Simulation summary

With GW (G0W0 from PBE), we obtain for YSc<sub>2</sub>InN<sub>4</sub> (space group No. 10) a calculated minimum direct energy gap of 1.553 eV.

Calculations on BaSrW<sub>2</sub>O<sub>8</sub> (space group No. 82) (ε<sub>biax</sub> = +1.5% in the (001) plane) with LDA yield a mean atomic volume of 15 Å^3/atom.

With PBE+D3, we obtain for Sn3SiC4 (space group P-43m) (+0.8% biaxial strain in the (001) plane) a hole effective mass (harmonic mean over directions) of 0.513 m_0, an energy relative to the unstrained structure of 1.486 meV/atom and a mean in-plane stress (negative in compression) of 1.994 GPa.

With rev-vdW-DF2, we obtain for Ga<sub>2</sub>NCl (space group No. 187) a calculated electronic band gap of 0.2 eV.